First-principles data

Crystal & Symmetry & Case & Theory & r2SCAN-calculated energy of nondissociative adsorption of NH$_{3}$ [eV] \\
\hline
Ni$_{4}$B$_{3}$ & Pnma, #62 & (1 0 1) slab & r²SCAN & -1.27 \\